Computed values

Cu₂As₄S₃Cl₂ (space group #11) / r2SCAN+rVV10 / closest Cu–S contact distance 2.23 Å / closest As–S contact distance 2.26 Å / closest Cu–Cl contact distance 2.30 Å
Y2CuSn6 (space group Cmmm) / r²SCAN / closest Cu–Sn contact distance 2.72 Å / minimum Sn–Sn interatomic distance 2.95 Å / closest Y–Sn contact distance 3.21 Å
Sc₆TcTl₂ (space group #189) / r²SCAN / closest Sc–Tc contact distance 2.67 Å / closest Sc–Tl contact distance 3.08 Å
Ni₃Ge₄ (space group #12) / r²SCAN / closest Ni–Ge contact distance 2.34 Å
K₃BiZn₂O₆ (space group #12) / r²SCAN / closest Bi–O contact distance 2.13 Å / closest Zn–O contact distance 2.16 Å / closest K–O contact distance 2.67 Å
Sr₂CuO₂(CO₃) (space group #121) / r²SCAN / closest C–O contact distance 1.29 Å / closest Cu–O contact distance 1.93 Å / closest Sr–O contact distance 2.55 Å
BaLuF₅ (space group #15) / r²SCAN / closest Lu–F contact distance 2.19 Å / closest Ba–F contact distance 2.67 Å
RbPuP₂S₇ (space group #14) / r²SCAN / closest P–S contact distance 2.01 Å / closest Pu–S contact distance 2.88 Å / closest Rb–S contact distance 3.38 Å
C₁₄H₁₇BrCl₂N₂S (space group #2) / r2SCAN+rVV10 / closest H–Br contact distance 2.31 Å
Mg₅Rh₃ (space group #139) / r²SCAN / closest Mg–Rh contact distance 2.65 Å / minimum Mg–Mg interatomic distance 2.83 Å
Zr₃C₂ (space group #164) / r²SCAN / closest Zr–C contact distance 2.26 Å
ScVB₄ (space group #191) / r²SCAN / minimum B–B interatomic distance 1.75 Å / closest V–B contact distance 2.32 Å / closest Sc–B contact distance 2.50 Å
Rb₂PH (space group #62) / r2SCAN+rVV10 / closest P–H contact distance 1.44 Å / closest Rb–H contact distance 2.93 Å
Ta₄Nb₄Pd (space group #139) / r²SCAN / closest Ta–Nb contact distance 2.83 Å / closest Ta–Pd contact distance 2.84 Å
C₆H₄N₂O₂S₃ (space group #14) / r2SCAN+rVV10 / closest C–H contact distance 1.08 Å / closest C–N contact distance 1.31 Å / closest O–S contact distance 1.44 Å / closest C–S contact distance 1.70 Å
ordered Au₃In₁.₅Al₀.₅ (space group #11) / r²SCAN / closest Au–Al contact distance 2.58 Å / closest Au–In contact distance 2.77 Å
Nb₅Ru₆Au (space group #71) / r²SCAN / closest Nb–Ru contact distance 2.64 Å / closest Ru–Au contact distance 2.86 Å
Co2Ni8Pt (space group C2/m) / r²SCAN / closest Co–Ni contact distance 2.43 Å / minimum Ni–Ni interatomic distance 2.43 Å / closest Ni–Pt contact distance 2.53 Å
C13H17NO4 (space group P-1) / r2SCAN+rVV10 / closest H–N contact distance 1.02 Å / closest C–H contact distance 1.08 Å / closest C–O contact distance 1.22 Å / minimum C–C interatomic distance 1.39 Å
Y₂Pd₂Zn₃ (space group #12) / r²SCAN / closest Pd–Zn contact distance 2.62 Å / closest Y–Pd contact distance 2.83 Å
VMnIrGa (space group #119) / r²SCAN / closest Mn–Ga contact distance 2.67 Å / closest V–Ir contact distance 2.67 Å / closest V–Mn contact distance 2.67 Å
LaMgAg₂Au₄ (space group #166) / r²SCAN / closest Mg–Au contact distance 2.70 Å / closest Ag–Au contact distance 2.82 Å / closest La–Au contact distance 3.13 Å
Sr4Au3Zn (space group Pmm2) / r²SCAN / closest Au–Zn contact distance 2.73 Å / minimum Au–Au interatomic distance 2.95 Å / closest Sr–Au contact distance 3.25 Å
CmBN₂ (space group #167) / r²SCAN / closest B–N contact distance 1.46 Å / shortest Cm–N bond length 2.48 Å